First-principles data

CH2 adsorbed on a free monolayer of MoS2, coverage 0.72 per nm², intact; HSE06-D3//r2SCAN+rVV10 (remark: not checked against measurements); energy of adsorption, negative when adsorption is favorable -1.96 eV
BN (P63mc), slip by 1/3[2-1-10] on (0001), in the shuffle set; PBEsol on r2SCAN geometries (remark: not checked against measurements); γ_us (normal relaxation only) 7194 mJ/m²
fcc Ir(111) / one sheet of 2H-MoS2 / fcc Ir(111) junction, listed from the bottom up, matched at 4:3:4 surface cells, strained by up to 0.7%, each crystal's close-packed rows turned from the last one's by 30° then 30°, the two leads aligned, taking the sheet's zigzag rows; vdW-DF-cx (remark: the same calculation in r2SCAN missed its lab check; an idealized interface); work of adhesion (between the 2H-MoS2 and the upper Ir) 1.53 J/m²
amorphous SiO2 surface with an OH density of 4.1 nm⁻², reaction [C2H3O2]* + WF6 → F* + [C2H3O2]WF5 at a full inhibitor layer of acetic acid (bound by AcOH + OH* → C2H3O2* + H2O; 3.4 per nm²), 1.45 nm² cell, gas at 10 Pa; transition-state theory on ωB97M-V//r2SCAN+rVV10 (remark: not checked against measurements; an unconfirmed saddle; one patch of a glass that a learned potential made; the slab has a lower form; with estimated vibrations); log10(net TOF / s⁻¹) at 250 °C, without competing reactions -9.9; log10(net TOF / s⁻¹) at 400 °C, without competing reactions -7.9; log10(net TOF / s⁻¹) at 550 °C, without competing reactions -6.6
low-density amorphous structure of InGaZnO4 at 4.75 grams per cubic centimetre, O atom (bonded to 2 In and 1 Ga; 3.19 Å from the defect) at interstitial H (charge -1; as H on metal; nearest metals In at 1.7 Å, In at 3.0 Å, Ga at 3.2 Å, In at 3.3 Å and Zn at 3.6 Å); r2SCAN (remark: such values missed their lab check; a learned potential made the glass; usually not the lowest form at this charge); ¹⁷O quadrupolar coupling constant C_Q 6.18 MHz; η_Q 0.61
AlN(0001), with NH2 on three in four of the top Al atoms and NH3 on the rest, after replacing 1.0 NH2 per nm² by F, 1.00 nm² cell; r2SCAN+rVV10 (remark: from a provisional projection; the polar slab has an unscreened field); F-Al ICOHP (avg.), added F attached to 1 Al -6.92 eV; ICOBI bond index of the F–Al bonds, averaged over added F with Al coordination number 1 0.52
Cu (Fm-3m), open step along [11-2] on the (111) surface, unreconstructed, one layer high, from the vicinal (465) surface with terraces 12.6 Å wide, for the Cu atom with 6 neighbours within 3.03 Å; PBEsol; outward displacement from the bulk position normal to the vicinal surface -0.14 Å; mean bond-length relaxation (d − d_bulk)/d_bulk -2.8 %; occupied d-band center relative to the Fermi level -2.33 eV
In-Ga-Zn oxide (amorphous, 2:1:1 metal atomic ratio), O atom (bonded to 3 In and 1 Ga; 3.58 Å from the defect) at interstitial H (charge -1; as a hydroxyl; nearest metals In at 2.7 Å, In at 2.8 Å, In at 2.9 Å, Ga at 2.9 Å and Ga at 2.9 Å); r2SCAN (remark: such values missed their lab check; a learned potential made the glass; metals trap two of the electrons, and in HSE06 such forms are almost never as stable as charge +1; includes a lasting rearrangement of the glass); ¹⁷O quadrupolar coupling constant C_Q 1.96 MHz; η_Q 0.27
an adlayer of atomic I on Si/Ti-terminated Ti5Si3(0001), 1.44 nm² cell; rev-vdW-DF2 (remark: not checked against measurements; the program warned about an electronic state); E_form per adsorbate (mean, 0.7 nm⁻², I2(g) reference) -2.96 eV; E_form per adsorbate (mean, 1.4 nm⁻², I2(g) reference) -2.97 eV; E_form per adsorbate (mean, 3.5 nm⁻², I2(g) reference) -2.27 eV; E_form per adsorbate (mean, 5.6 nm⁻², I2(g) reference) -1.82 eV; E_form per adsorbate (mean, 6.9 nm⁻², I2(g) reference) -1.59 eV
the reaction Mo(C6H6)(NH2)* → Mo(C6H6)* + NH2* on Mo/N-terminated β-Mo2N(001); harmonic transition-state theory on RPBE//rev-vdW-DF2; log10 of the rate constant of the forward reaction in s⁻¹ at 200 °C 5.4; log10 of the rate constant of the forward reaction in s⁻¹ at 300 °C 6.8; log10 of the rate constant of the forward reaction in s⁻¹ at 400 °C 7.7; log10 of the reverse rate constant in s⁻¹ at 300 °C, per site at unit coverages 8.2
NH2/NH-terminated β-Si3N4(0001) (6.0 NH2/nm², 6.0 NH/nm²), etch step (*N)ZrF3 + HF(g) → *NH + ZrF4(g) (HF breaking the last Zr-N back bond; once the site has reacted with 2 HF; Zr in place of the reacting Si atom; the site also has a dative bond to *NH2), 1.50 nm² cell; transition-state theory on HSE06-D3(BJ)//r2SCAN+rVV10 (remark: r2SCAN+rVV10 missed its lab check on barriers; a lower adsorbed state, with the proton already passed, may exist; the products lie above the transition state); log10 of the rate constant in s⁻¹ for passage from the adsorbed state through the TS at 25 °C -5.1; log10 of the rate constant in s⁻¹ for passage from the adsorbed state through the TS at 250 °C 2.5; log10 of the rate constant in s⁻¹ for passage from the adsorbed state through the TS at 600 °C 6.5
pair of neutral Si and Au atoms in vacuum, lowest electronic state found, relative to the separate atoms; scalar-relativistic LDA (remark: not checked against measurements); V(r = 0.25 Å) 10277.9 eV; V(r = 0.3 Å) 6579.4 eV; V(r = 0.35 Å) 4425.4 eV; V(r = 0.4 Å) 3081.1 eV; V(r = 0.45 Å) 2189.9 eV; V(r = 0.5 Å) 1584.2 eV
loss of a neutral Sb atom from gaseous SbCl⁺ to give Cl⁺; ωB97M-V//ωB97X-D3(BJ) (remark: not checked against measurements); dissociation energy D_0 7.79 eV
Ir (Fm-3m), He trapped at a vacancy; PBEsol on rescaled r2SCAN geometries (remark: not checked against measurements); log10 of the vacancy concentration per host atom required to trap 50% of the He at 100 °C -66.7; log10 of the vacancy concentration per host atom required to trap 50% of the He at 400 °C -36.4; log10 of the vacancy concentration per host atom required to trap 50% of the He at 800 °C -22.4
single Ti_Si defect 1.5 Å beneath the Si-terminated IrSi(011) surface, axes b < a < c; RPBE on rescaled rev-vdW-DF2 geometries (remark: the same calculation in rev-vdW-DF2 missed its lab check on pure metals; a whole plane shifted sideways, so it may depend on the slab's size; reference state: a whole plane shifted sideways, so it may depend on the slab's size); segregation energy ΔE_seg referenced to a like site 4.5 Å beneath the surface (negative values favour this site) 0.10 eV
H2 adsorbate on a tetragonal MoSi2(112) slab with Si termination and a pre-existing Si adlayer of 16.9 atoms/nm², 1.24 nm² cell; rev-vdW-DF2 (remark: the surface itself rearranges; the layer rearranges into a lower form than its reference; the layer has a lower arrangement that the search missed); Bader charge on the adsorbate (net) -0.02 e; work function change upon adsorption, ΔΦ 0.00 eV; highest harmonic vibrational frequency of the adsorbate 4229 1/cm
self-trapped holes (a peroxide at charge +2) in amorphous In-Zn oxide (In:Zn = 2:1); HSE06 (remark: a learned potential made the glass; not checked against measurements, and a related check on crystals missed); standard deviation of the (+2/0) charge transition level across sites at the top of the valence band 0.11 eV; inter-site SD of the +2/0 charge transition level (CTL) with respect to E_VBM, for sites at the top of the VB 0.09 eV
uncovered monoclinic HfO2 (-111), reaction Hf(tfac)3* + Htfac(g) → Hf(tfac)4* + H* (on O) (tfac = trifluoroacetylacetonate) at a top Hf atom (originally bonded to 6 O), 1.31 nm² cell; ωB97M-V//r2SCAN+rVV10 (remark: not checked against measurements; a state may be metastable; crowded by its periodic images); reaction energy of the ligand's uptake -1.95 eV
[Co(C2H7NO)(H2O)4]³⁺(aq), octahedral, singlet, ligand bound by 1 alcohol OH and 1 amine N, protonated at coordinated alcohol O; ligand, in any protonation state: ethanolamine; ωB97M-V/SMD//B3LYP-D4 with no outer waters; q_IAO(Co) 1.46 e; intrinsic atomic orbital charge on the ethanolamine ligand 0.65 e; average net charge per water ligand from IAO population analysis 0.22 e; intrinsic atomic orbital (IAO) charge of the most positive hydrogen 0.459 e
a-HfO2 on monolayer MoS2, O atom (bonded to 3 Hf at 2.00 to 2.30 Å; 3.5 Å from the defect's centre; 6.7 Å into the amorphous HfO2 from the interface) at an O vacancy (charge +2; 6.1 Å into the amorphous HfO2 from the interface) in a stack; r2SCAN ΔSCF on HSE06+D3(BJ) geometries (remark: atoms' shifts narrowly missed their lab check; one small model of the interface; includes a wider rearrangement of the stack); oxygen 1s binding energy minus its average over the interior of the amorphous HfO2 lacking the defect 0.39 eV
(110) face of tungsten with a half monolayer of atomic oxygen adsorbed in threefold hollow positions (2×1 periodicity), reaction Hf(NMe2)4 → Hf(NMe2)3* + NMe2* (Hf(NMe2)4 = tetrakis(dimethylamido)hafnium), 1.13 nm² cell; optB88-vdW//r2SCAN+rVV10 (remark: not checked against measurements); reaction energy with the products still adsorbed, referenced to the separated reactants -2.83 eV
OH/H-terminated Si(100)-(2×1) (one of each per dimer, all OH on the same side of the dimer row), Si atom (in SiH3; bonded to 3 H, and to Si of the surface) of reacted Si2H6 (split into SiH3 (on Si) and H4OSi (with OH from the slab, with no bond to the surface)), coverage 0.85 per nm²; r2SCAN ΔSCF on r2SCAN+rVV10 geometries (remark: its lab check passed, but had no case like this; other products may be lower); Si 2p3/2 XPS binding energy referred to the vacuum level of the surface before adsorption and calibrated to a single measured peak 104.59 eV; ΔE_B(Si 2p3/2) relative to the substrate line 1.02 eV; Si 2p3/2 CLS in the initial-state approximation, relative to the substrate peak -0.08 eV; screening component of the substrate-referenced silicon 2p3/2 binding-energy shift 1.10 eV
Si–O bond cleavage in Si(OH)F2-OSiH3 (a cluster model of SiO2) by HF2⁻ in aqueous solution, 6 further explicit waters, etchant at 1 mol/L, associative path; ωB97M-V/C-PCM//B3LYP-D4 (remark: this method missed its lab check; in ωB97M-V/SMD it lies below a neighboring minimum, so is no barrier from that side); ΔG(TS3, H transfer) vs. separated reactants at 25 °C -1.6 kJ mol⁻¹
amorphous TiO2 surface with an OH density of 4.1 nm⁻², MoO2Cl2 adsorbed on a full inhibitor layer of ethanol (bound by EtOH + OH* → C2H5O* + H2O; 4.1 per nm²), 1.46 nm² cell, gas at 10 Pa; transition-state theory on HSE06-D3(BJ)//r2SCAN+rVV10 (remark: not checked against measurements; one patch of a glass that a learned potential made; with estimated vibrations); log10 of the equilibrium fractional coverage of the molecular (non-dissociated) precursor state at 400 °C, ignoring its reactions -5.7